Computed values

crystal, case, method, remark, result
free-standing (112) slab of tetragonal (P42/nmc) HfO2 with 8 cation layers, "indexing cell: 3.6 × 3.6 × 5.2 Å, surface substitution: O → 2 F, count on each face: 3 per 36 Å² cell", one-shot HSE06 on r²SCAN+rVV10 orbitals and geometries, this method missed its lab check; it may have no barrier to the lower form; only metastable; the k-mesh can miss a band edge, "IP (bulk VBM, higher-vacuum-level side) 10.82 eV; ionisation energy from the bulk band edge (face with the lower vacuum level) 10.77 eV"
"antipolar o-Hf0.5Zr0.5O2 (100) film (Pbca, freestanding, 6 cation layers thick)", "hkl relative to a 10.0 Å × 5.2 Å × 5.1 Å cell, alternating Hf and Zr cation planes, each surface covered with 1 HF per 27 Å² cell", HSE06 on r²SCAN+rVV10 geometries, this method missed its lab check; sensitive to the arrangement of H; the k-mesh can miss a band edge, average bulk-referenced IP of the two surfaces 9.05 eV
a free-standing (010) film of 6 cation layers cut from non-polar orthorhombic (Pbcn) ZrO2, "indexed on a 5.0 × 5.6 × 5.2 Å cell, with 2 H2O taken up on each face per 26 Å² cell", r²SCAN+rVV10, not checked against measurements; the Pbcn crystal isn't quite a minimum; it may have no barrier to the lower form; sensitive to the arrangement of H; only metastable; the k-mesh can miss a band edge, E_vac − E_VBM averaged over both surfaces 6.30 eV; average electron affinity (EA) of the top and bottom surfaces 1.40 eV; calculated energy gap (counting any surface states) 4.91 eV
free-standing (111) slab of polar orthorhombic (Pca21) ZrO2 with 6 cation layers, "polar axis c, with 1 × (OH⁻ added on the positive face and H⁺ added on the negative face), doped with 1 La for Zr and 1 interstitial H per 46 Å² cell, dopants in the middle layers", one-shot HSE06 on r²SCAN+rVV10 orbitals and geometries, not checked against measurements; sensitive to the arrangement of H; the k-mesh can miss a band edge, ionization energy I at the face with positive polarization charge 7.28 eV; ionization energy of the negative polar surface 7.00 eV; electron affinity χ of the positively poled surface 1.94 eV; electron affinity (negative polarization face) 1.66 eV; calculated energy gap (counting any surface states) 5.34 eV